formula	symmetry	functional	rms atomic displacement of yttrium per Cartesian direction at 0 K [angstrom]	rms atomic displacement of molybdenum per Cartesian direction at 0 K [angstrom]	rms atomic displacement of oxygen per Cartesian direction at 0 K [angstrom]
MoYO3	Pnma	r2SCAN+U	0.037	0.031	0.059